DFT results

FeMnNiPt in Pmmm, (010) in-plane biaxial strain of -1.5% by PBEsol (remark: not the ground state) => first-shell Pt bond distance (max.) 2.583 Å, strain component in the direction normal to (010) 1.690 %